Computed values

| compound | symmetry | system | theory | result |
|---|---|---|---|---|
| Al4IrNiLu2 | Amm2, no. 38 | - | r²SCAN | maximum first-shell Ni–neighbour separation r_max 3.006 angstrom |
| PdNi7Si8 | Cm | -1% biaxial strain in the (010) plane | r²SCAN | maximum first-shell Ni–neighbour separation r_max 2.715 angstrom; (010) out-of-plane strain 1.288 % |
| Co10NiPtAl4 | Imm2 | -4.5% uniaxial strain along [100] | GGA-PBEsol | maximum first-shell Ni–neighbour separation r_max 2.575 angstrom; mean transverse normal strain 1.573 % |
| Ni6TiHf4Mg | Imm2, no. 44 | -1% isotropic strain within the (001) plane | r²SCAN | maximum first-shell Ni–neighbour separation r_max 3.151 angstrom; (001) out-of-plane strain 1.206 % |